DFT results

Compound  Space group  System  Functional  Remark  Result
Sn$_3$CeS$_8$  Pm$\bar{3}$m  -  SevenNet-0 (machine-learned potential)  doubtful: the cell and its end members may not have kept one structure  energy of mixing from CeS2 and SnS2 in the Fm-3m structure 40.10 meV/atom
IrAsTe(001)  P2$_1$3  9.2 Å thin film  r²SCAN+rVV10  -  ionization potential 4.99 eV
InPd$_2$O$_4$  I4$_1$/a  $\mathrm{V_{In}}^{0}$, 28-atom host supercell, chemical potentials taken from the elemental phases  r²SCAN+SOC  doubtful: it includes the strain energy of another functional's geometry  formation energy 8.03 eV
Sr4Ag3AuBi4  P-43m  -  DFT (PBEsol)  -  transverse speed of sound in a polycrystal 1.616 km/s; elastic Debye temperature 174.2 K
Ta$_2$NiO$_6$  P4$_2$/mnm  -  r²SCAN+rVV10  -  formation energy -2.73 eV per atom
La4GeAsS2  P2/m  neutral Ge-on-As antisite, 32-atom cell  DFT-LDA  -  density of states within about 0.4 eV of the Fermi level 0.283 states/eV per atom
Hf5In2  P-1  Zn substituting for In, 1 in 8  HSE06 hybrid DFT  -  density of states within about 0.4 eV of the Fermi level 0.706 states/eV per atom
SnZnSiO$_5$  C2/c  -  r2SCAN meta-GGA  doubtful  hole mass (harmonic mean over directions) 1.403 m_e
Ta$_2$ScK$_3$O$_9$  P$\bar{3}$m1  $\mathrm{Zr_{Ta}}$, 1-in-6 replacement  vdW-DF3-opt2  doubtful: it includes the strain energy of another functional's geometry  substitution energy 1.70 eV
TiHf$_2$C$_3$  P$\bar{3}$m1  -  BEEF-vdW  -  density of states within about 0.4 eV of the Fermi level 0.160 states/eV per atom
Al$_4$Au$_4$Y$_3$Sr  Pm  -  r2SCAN meta-GGA  -  volume 21.5 Å³ per atom
GaPt$_3$O$_8$  R$\bar{3}$m  $\mathrm{Ga_{Pt}}^{0}$, 24-atom host supercell, chemical potentials taken from the elemental phases  optB88-vdW  doubtful: it includes the strain energy of another functional's geometry  formation energy -2.42 eV
Nb$_2$Hf$_2$CN$_2$(010)  Imm2  4.5 Å thin film  r2SCAN meta-GGA  -  mean distance to the nearest neighbour 2.178 Å; distance between the film's outermost nuclei 2.733 Å; shortest distance between two atoms 2.114 Å
AuPd$_2$La$_5$  I4/mcm  $\mathrm{V_{La}}^{0}$ (12-fold site), supercell of 32 atoms  DFT (PBEsol)  -  density of states within about 0.4 eV of the Fermi level 1.143 states/eV per atom
GaIn$_2$BP$_4$  Pmm2  -  DFT (PBEsol)  -  shear modulus (Hill average) 45.94 GPa; Young's modulus (Hill average) 116.5 GPa; energy of mixing from Ga3BP4 and In3BP4 in the Pmm2 structure 33.29 meV/atom; Poisson's ratio (Hill average) 0.268; Vickers hardness (empirical estimate) 6.937 GPa; longitudinal speed of sound in a polycrystal 5.678 km/s
In$_2$SiS$_2$Se  P$\bar{1}$  nanosheet, 1 monolayer  r²SCAN+rVV10  -  mean distance to the nearest neighbour 2.394 Å; height between the outermost atoms 4.215 Å; lattice constant a 6.386 Å; lattice constant b 8.355 Å
ScAgZn2  Fm-3m  -  vdW-DF-cx  doubtful: it includes the strain energy of another functional's geometry  formation energy -0.31 eV per atom
Fe6CoPd5  Immm  -  PET-OMat-S (machine-learned potential)  -  shear modulus (Hill average) 68.96 GPa; Young's modulus (Hill average) 178.6 GPa; Poisson's ratio (Hill average) 0.295; longitudinal speed of sound in a polycrystal 4.980 km/s; transverse speed of sound in a polycrystal 2.686 km/s; elastic Debye temperature 375.7 K
ZnHgMgS$_3$  P3m1  $\mathrm{V_{Zn}}^{0}$ (site 2 of 2), supercell of 48 atoms  DFT (PBEsol)  doubtful: the moment doesn't fit the electron count, so bands are partly filled on this k-mesh  net spin moment of the cell 1.373 μB; largest spin moment on one atom 0.198 μB
ordered FeS$_{0.5}$Se$_{0.5}$  P4mm  $\mathrm{Br_{S}}$, 1-in-8 replacement  r²SCAN+rVV10  -  density of states within about 0.4 eV of the Fermi level 0.502 states/eV per atom; spin polarisation near the Fermi level -6.36 %; net spin moment of the cell 56.76 μB; largest spin moment on one atom 3.326 μB
ordered BaZnSi$_{0.5}$Sn$_{0.5}$(11$\bar{2}$0)  P$\bar{6}$m2  4.5 Å thin film  HSE06 hybrid DFT  doubtful: it includes the strain energy of another functional's geometry  surface energy 0.63 J/m²
InZnCa  P31m  $\mathrm{Ga_{Zn}}$, 1-in-9 replacement  DFT-LDA  doubtful: it includes the strain energy of another functional's geometry  substitution energy -0.37 eV
PbSnGa$_6$Pt$_4$Ba$_4$  P1  -  N12  -  density of states within about 0.4 eV of the Fermi level 0.528 states/eV per atom
Pt$_3$Fe$_2$W  P4/mmm  -  r2SCAN meta-GGA  -  calculated band gap 0.00 eV